Calculated properties

According to G₀W₀@r2SCAN, with spin-orbit coupling where it matters, at 300 K, VBO4 [I-4] has a G0W0 hole density-of-states effective mass of 7.57 mₑ.

According to r2SCAN+U, with HSE06's ε∞, NiLiPO₄ [Pnma] has an ε(0) of 7. Measurements on NiLiPO4 (Pnma) find a static permittivity of 5.18 (ceramic, microwave frequency, sintered at 825 C, over 95% dense).

At the r2SCAN level, PbNa₄O₄ [P1̄] shows a modulus of elasticity in shear of 23 GPa and an elastic modulus of 59 GPa.

According to r2SCAN, Al₂Ru [I4/mmm] has a magnetic moment per atom of 0.0 Bohr magnetons per atom.